First-principles data

DFT-r2SCAN run on Cu₂Au₂Zn₃ (R-3m) finished: E_form = -0.1 eV/atom
DFT-r2SCAN run on Y₂Pt₂In (Cmmm) finished: hyperbolic window width = 0.00 eV, average interband dielectric loss factor ε″ over the 800–2500 nm band = 30
DFT-r2SCAN run on Zr₂Pt₉Cu (P4/mmm) finished: reflectivity for light of wavelength 450 nm = 60 %, reflectivity for light of wavelength 550 nm = 61 %, reflectivity for light of wavelength 633 nm = 61 %, reflectivity for light of wavelength 650 nm = 62 %
DFT-r2SCAN run on GdZn (Pm-3m) finished: net magnetic moment μ = 3.9 μB/atom [expt.: saturation moment per atom 3.75 μB (printed per Gd atom)]
DFT-r2SCAN run on MoCr₂ (Fd-3m) finished: ωp = 3.48 eV, rms electron group velocity at EF = 2.15 ×10⁵ m/s, bulk resistivity × electron mean free path = 9.96 ×10⁻¹⁶ Ω m²
r2SCAN+U run on Ag₂MnF₈ (C2/m) finished: maximum spin moment within an atomic sphere = 2.51 μ_B
r2SCAN shifted to the HSE06 gap run on Na₂BaSr₂Sn₂ (R-3m) finished: ordinary refractive index at 589 nm = 3.05, real part of the refractive index for E ∥ c at 589 nm = 4.12
DFT-r2SCAN run on RbCrOsO₆ (P312) finished: conduction-band effective mass parallel to the ab plane = 24 m_0, c-axis electron effective mass = 25 m_0
DFT-r2SCAN run on Pd₆Au₂Zn (C2/m) finished: density of electronic states at εF = 0.76 per eV per atom
r2SCAN+rVV10 run on Ag₆ThBr₁₂ (R-3) finished: volume = 29 A^3/atom
DFT-r2SCAN run on LiSr₂CuAs₂ (P-6m2) finished: ⟨V_Bader⟩(Li) = 3.7 Å3, ⟨V_Bader⟩(Sr) = 19.6 Å3, ⟨V_Bader⟩(Cu) = 18.6 Å3, ⟨V_Bader⟩(As) = 37.9 Å3
DFT-r2SCAN run on Ti₄Fe₃Co₂ (P-3m1) finished: real part of the dielectric constant at a wavelength of 633 nm = 5.5, imaginary part of the relative permittivity at 633 nm = 21